DFT results

With r2SCAN+U shifted to the HSE06 gap, we obtain for Co₃NbO₈ (P1) a calculated absorption onset relative to the band gap of 0.06 eV, a photon energy at which the direct absorption coefficient reaches 10 μm⁻¹ of 2.64 eV, an optical absorption coefficient for vertical transitions at a wavelength of 589 nm of 0.00 per μm and a theoretical maximum power conversion efficiency of a 0.5 μm thick solar cell from direct absorption of 15.6 %. Calculations on Zr₃NiC (Cmcm) with DFT (r2SCAN) yield a reflectivity at 450 nm of 40 %, a reflectivity at 550 nm of 51 %, a reflectivity at 633 nm of 59 % and a reflectivity at 650 nm of 59 %. Calculations on Cs₂SrP₂O₇ (C2/c) with r2SCAN shifted to the HSE06 gap yield a refractive index along c* at a wavelength of 589 nm of 1.62, a refractive index for 589 nm light polarised parallel to the a-axis of 1.64 and an index of refraction for b-polarized light (589 nm) of 1.65. With r2SCAN+rVV10, we obtain for C₁₀H₁₀O₄S₂ (P-1) a nearest-neighbour H–O distance of 1.01 Å, a nearest-neighbour C–H distance of 1.08 Å, a nearest-neighbour C–O distance of 1.23 Å, a nearest-neighbour spacing d(C–C) of 1.39 Å and a nearest-neighbour C–S distance of 1.76 Å. With r2SCAN+rVV10, we obtain for La3SbTe2 (C2/c) a modulus of rigidity of 30.4 GPa, a Young modulus of 77.9 GPa, a Poisson coefficient of 0.28, a ρ of 6.44 g/cm3, a bulk modulus (K) of 59.4 GPa and a universal anisotropy index A^U of 2.9. With r2SCAN+U, we obtain for LaBi3Ni4O12 (P1) an average net Bader charge per La atom of 2.17 e, an average net Bader charge per Bi atom of 2.29 e, an average net Bader charge per Ni atom of 1.32 e and an average net Bader charge per O atom of -1.19 e. Calculations on La₁₂Co₆Au (Im-3) with DFT (r2SCAN) yield a density of states at the Fermi energy of 0.89 per eV per atom. Calculations on Fe11Co5 (P4/mmm) with DFT (r2SCAN) yield a logarithmic derivative of the magnetic moment with respect to volume of 0.51 and a bulk modulus (K) of 190 GPa. With r2SCAN+rVV10, we obtain for Gd₆FeCl₁₀ (P-1) a net magnetization of 0.00 μB/atom. With DFT (r2SCAN), we obtain for Hf₃ZrRh₂ (P4mm) a formation energy from the elements of -0.63 eV atom⁻¹. With DFT (r2SCAN), we obtain for Ba₂LaF₈ (I4/mmm) a main component Vzz of the EFG tensor at Ba of 2.66 ×10²¹ V/m², an asymmetry parameter of the electric field gradient at Ba of 0.55, a magnitude of the Ba quadrupole coupling constant of 15.2 MHz, a highest-frequency Ba NQR line of 7.95 MHz, a main component Vzz of the EFG tensor at La of 4.77 ×10²¹ V/m² and an asymmetry parameter of the electric field gradient at La of 0.32. Calculations on C₂₀H₂₈N₄NiO₁₄ (P-1) with r2SCAN+rVV10 yield a 2p orbital population per N atom (occupied states) of 3.8, a band center ε_2p − E_VBM of occupied N states of -6.30 eV, a 1s orbital population per H atom (occupied states) of 0.5, a band center ε_1s − E_VBM of occupied H states of -7.24 eV, a 3d orbital population per Ni atom (occupied states) of 8.2 and a band center ε_3d − E_VBM of occupied Ni states of -1.04 eV. Calculations on C₁₀H₁₆Cl₂N₄O₃ (P-1) with r2SCAN+SOC yield a spin splitting of the valence band of 0.00 meV, a valence-band spin-splitting coefficient α of 0.00 eV Å, a conduction-electron spin splitting of 0.00 meV and a spin-splitting coefficient αCB of 0.00 eV Å. Calculations on CuCr(NH₃)₄O₄ (C2/c) with r2SCAN+rVV10 yield an electron effective mass me* along the a direction of 15 m_e, an electron effective mass along b of 18 m_e and an electron effective mass perpendicular to the ab plane of 27 m_e. Calculations on Hf₅TaFe₆ (Cmmm) with DFT (r2SCAN) yield a formation energy from the elements of -0.12 eV atom⁻¹. With DFT (r2SCAN), we obtain for Gd2Co7-type La₂Ni₇ a modulus of rigidity of 47.5 GPa, a Young modulus of 127 GPa, a Poisson coefficient of 0.34, a ρ of 8.66 g/cm3, a bulk modulus (K) of 131 GPa and a universal anisotropy index A^U of 0.21. Measurements on La2Ni7 (Ce2Ni7 type, P63/mmc) find a density of 8.36 g/cm³ (X-ray density, X-ray powder diffraction).